Calculated properties

At the r²SCAN level, arsenic interstitial at the 90° Shockley partial in Si (elemental silicon) (space group No. 227) (Burgers vector 1/6⟨112⟩, line along ⟨110⟩, glide plane (111), core structure: glide set, with the double-period reconstruction, one defect per 15.4 Å of line) (remark: not checked against measurements) shows a bulk defect level (+3/0) above E_v of 0.16 eV and a bulk defect level (0/-1) above E_v of 0.51 eV.
At the B3LYP-D4/C-PCM level, the second intermediate in the aqueous cleavage of the Si-O bond of Si(CH3)2-O in the ring Si(CH3)2O(SiH2O) (a cluster model of a low-k organosilicate) by HF with H3O⁺ (3 further explicit waters, etchant at 1 mol/L, its parts already together, associative path; at this point: adduct) shows an internuclear distance of the scissile Si–O bond to the leaving group of 1.844 Å, a new Si–F bond length of 1.780 Å and an entering group–reaction centre–leaving group bond angle of 83 °.
At the rev-vdW-DF2 level, the reaction H2* → 2 H* on Al-terminated γ-TiAl(110) precovered with 10.2 CH3 per nm² (slab area 1.37 × 10⁻¹⁴ cm² per cell) (remark: not checked against measurements; the surface itself rearranges; the layer rearranges into a lower form than its reference; the layer has a lower arrangement that the search missed; may include a further rebuilding of the surface) shows a ΔE of reaction with adsorbates at infinite separation of -1.46 eV.
According to r²SCAN+rVV10 on rev-vdW-DF2 geometries, an ordered monolayer of the amine C12H27N (R-NH2 → RNH2*, R = dodecyl) on pristine AlN(10-10) (packing density 4.32 molecules/nm², 2 per supercell) (remark: not checked against measurements; protons moved, so the layer isn't quite the equation's product) has an energy change per molecule on reaction of the gas with the uncoated surface (negative if energy is released) of -3.46 eV.
At the r²SCAN level, He_i migration in ZrN (zirconium mononitride) (space group No. 225) (at the highest-energy saddle point for 3D diffusion, He coordinated by 2 Zr and 2 N) shows a Bader charge on He of -0.11 e and a He Bader volume of 3.6 Å3.
According to PBEsol, cadmium replacing indium (Cd_In) in zinc-blende indium(III) arsenide (charge state -1) (remark: the host's gap nearly or wholly closes in this functional) has an on-site IFC of Cd (isotropic) of 5.9 eV/Å².
At the r²SCAN level, an O atom (bonded to 2 In and 1 Ga; 3.02 Å from the defect) at interstitial H (charge -1; as H on metal; nearest metals Ga at 1.9 Å, In at 1.9 Å, Ga at 3.0 Å, Ga at 3.2 Å and Ga at 3.3 Å) in amorphous 2:3:1 indium-gallium-zinc oxide (remark: not checked against measurements; a learned potential made the glass; usually not the lowest form at this charge; without the cell's charged background, about 0.2 eV higher per unit of positive charge; with the core hole its sign may differ) shows an O 1s binding energy shift in the initial-state approximation, relative to the O mean in the pristine film of -0.35 eV and an initial-state contribution to the O 1s binding energy shift, referenced to the same atom with no defect present of -0.26 eV.
According to r²SCAN+rVV10, the band of the rock of CH3 bonded to N (mixed with the antisymmetric N-C stretch of CH3 bonded to N; the 3rd highest in wavenumber of 3 such; 6 modes per cell) at the reacting site after the step O-H* + Hf(NMe2)4 → O-Hf(NMe2)3* + HNMe2 on Ge(100)-(2×1) with 0.5 ML OH and 0.5 ML H (one of each on every dimer, OH all on one side of the row) (computational cell 1.3 nm² in area) (remark: the product may have lower forms) has a mean harmonic wavenumber weighted by IR intensity of 1081 cm⁻¹ and a harmonic frequency of the deuterated isotopologue (D replacing H) of 836 cm⁻¹.
At the HISS level, nitrogen at an interstitial site (N_i) in corundum (aluminium oxide) (spin-polarized, total moment 2 μB at charge state +1 and 1 μB at charge state 0) (remark: the same atoms are lower as another defect; such values missed their lab check) shows a structural relaxation energy of the q = +1 state from the atomic positions of the q = 0 state of 1.69 eV and a structural relaxation energy of the q = 0 state from the atomic positions of the q = +1 state of 2.37 eV.
At the r²SCAN+rVV10 level, layered hexagonal AlN co-doped with 12.5 cat% Li and 25 cat% Si, held flat (fully relaxed, single Al30Si12Li6N48 SQS) shows a mean Bader charge on Al atoms of 2.53 e, a mean Bader charge on Li atoms of 0.87 e, a mean Bader charge on Si atoms of 3.16 e and a mean Bader charge on N atoms of -2.48 e.
At the r²SCAN level, a Ga atom (bonded to 4 O and 1 H; to 4 O without the defect; 1.72 Å from the defect) at interstitial H (charge -1; as H on metal; nearest metals Ga at 1.6 Å, Ga at 1.7 Å, Ga at 2.7 Å, Ga at 3.1 Å and Ga at 3.1 Å) in non-crystalline In-Ga oxide of metal composition In:Ga = 1:5 (remark: not checked against measurements; a learned potential made the glass; usually not the lowest form at this charge; without the cell's charged background, about 0.2 eV higher per unit of positive charge; with the core hole its sign may differ) shows a Ga 1s binding energy shift in the initial-state approximation, relative to the Ga mean in the pristine film of -0.20 eV and an initial-state contribution to the Ga 1s binding energy shift, referenced to the same atom with no defect present of -0.35 eV.
At the binary-encounter-Bethe (BEB) theory on Hartree-Fock orbitals with an ωB97M-V threshold level, gaseous TaH2F (name: fluorodihydridotantalum) (remark: not checked against measurements) shows a total EI cross section (10 eV) of 0.212 Å², a total EI cross section (12 eV) of 0.581 Å² and a total EI cross section (15 eV) of 1.58 Å².
At the r²SCAN level, scandium replacing copper (Sc_Cu) in CuAl2 (copper dialuminide) (space group No. 140) (remark: not checked against measurements) shows a solution energy of Sc relative to bulk Sc and bulk Cu of 1.70 eV.
At the harmonic transition-state theory on r²SCAN+rVV10//rev-vdW-DF2 level, the reaction H2* → 2 H* on Al/Cu-terminated η2-CuAl(001) (axes b < c < a) (remark: the same calculation in rev-vdW-DF2 missed its lab check on barriers) shows a log10 of the forward rate constant in s⁻¹ at 200 °C of 4.6, a log10 of the forward rate constant in s⁻¹ at 300 °C of 5.6, a log10 of the forward rate constant in s⁻¹ at 400 °C of 6.2, a log10 k_b (s⁻¹ per site, unit coverages) at 300 °C of 5.0 and a base-10 logarithm of the reactive sticking coefficient at 300 °C of -6.4.
According to r²SCAN on HSE06 geometries, the beryllium–arsenic complex (Be_Si–As_Si) in 4H-carborundum (4H, charge 0, S=1/2, h-site and k-site Si, nearly C1-symmetric) has a N↑ − N↓ summed over all As atoms of 0.00 electrons, a N↑ − N↓ summed over all Be atoms of 0.05 electrons, a N↑ − N↓ summed over all C atoms of 0.91 electrons and a N↑ − N↓ summed over all Si atoms of 0.03 electrons.
At the binary-encounter-Bethe (BEB) theory on G0W0 levels//ωB97X-D3(BJ) level, gaseous Mo(O2CH) (name: (formato)molybdenum) (remark: not checked against measurements) shows an electron-impact ionization rate constant (Maxwellian EEDF, T_e = 2 eV) of 7.6e-16 m³/s, an electron-impact ionization rate constant (Maxwellian EEDF, T_e = 3 eV) of 4.5e-15 m³/s, an electron-impact ionization rate constant (Maxwellian EEDF, T_e = 5 eV) of 2.2e-14 m³/s and an electron-impact ionization rate constant (Maxwellian EEDF, T_e = 10 eV) of 9.4e-14 m³/s.